compound	symmetry	system	theory	remark	result
Ge2 P2 Sr1	P42mc	P-site S	HSE06	-	(+1/0) defect level above the top of the valence band 1.11 eV; donor ionization energy (+1/0) 0.01 eV
S3 Sn1 Zr1	Pnma	Sn-site In	HSE06	-	(+1/0) defect level above the top of the valence band 0.69 eV; donor ionization energy (+1/0) 0.83 eV; acceptor ionization energy (0/−1) 0.79 eV; (0/−1) defect level below the bottom of the conduction band 0.74 eV
Ho3 Pr1 S6	P21/m	Ho-site Zr, Wyckoff 2e, x = 0.16, y = 0.25, z = 0.59	r²SCAN with HSE06 band edges	further charges may be stable; 4f levels left out	(+1/0) defect level above the top of the valence band 1.75 eV; donor ionization energy (+1/0) 0.04 eV
Cu1 In1 Se3 Zr1	Cmcm	Zr-site Co	r²SCAN with HSE06 band edges	further charges may be stable	(−2/−3) defect level above the top of the valence band 0.46 eV; (−2/−3) defect level below the bottom of the conduction band 0.33 eV
Ga2 O4 Sr1	P21/c	O vacancy defect, Wyckoff 4e, x = 0.45, y = 0.14, z = 0.47	HSE06	further charges may be stable	(+2/0) defect level above the top of the valence band 2.36 eV; (+2/0) defect level below the bottom of the conduction band 2.21 eV
β-SnSe	-	Sn vacancy defect	HSE06	By its imaginary polar vibration the perfect crystal would distort at 0 K, and these numbers are for the undistorted form	acceptor ionization energy (0/−1) 0.00 eV; (0/−1) defect level below the bottom of the conduction band 0.48 eV; (−1/−2) defect level above the top of the valence band 0.00 eV; (−1/−2) defect level below the bottom of the conduction band 0.48 eV
Hf1 O2	Pca21	Hf-site Si complexed with Hf-site Ta	HSE06	the host may rearrange around Si_Hf–Ta_Hf(+3)	(+3/+2) defect level above the top of the valence band 0.35 eV; (+3/+2) defect level below the bottom of the conduction band 5.73 eV
diamond cubic Si	Fd-3m	Sb on Si's site next to interstitial N	r²SCAN	-	(+2/+1) defect level above the top of the valence band -0.08 eV; (+1/0) defect level above the top of the valence band 0.17 eV
CdCON2H4Cl2	P-1	O-site F	HSE06	-	(+1/−1) defect level above the top of the valence band 3.20 eV; (+1/−1) defect level below the bottom of the conduction band 2.06 eV
Al2 C1 S1	P-4m2	S-site F	r²SCAN with HSE06 band edges	-	(+1/0) defect level above the top of the valence band 1.15 eV; donor ionization energy (+1/0) 0.04 eV
Cd2 Hg1 S3	Cc	Hg-site La	r²SCAN+rVV10 with HSE06 band edges	further charges may be stable	(+1/0) defect level above the top of the valence band 1.51 eV; donor ionization energy (+1/0) 0.01 eV
Pb2ZrTiO6	R3m	Mo on Ti's site	DD-RSH-CAM	-	(+2/+1) defect level above the top of the valence band 2.20 eV; (+2/+1) defect level below the bottom of the conduction band 2.16 eV; (+1/0) defect level above the top of the valence band 2.57 eV; donor ionization energy (+1/0) 1.78 eV; acceptor ionization energy (0/−1) 2.73 eV; (0/−1) defect level below the bottom of the conduction band 1.63 eV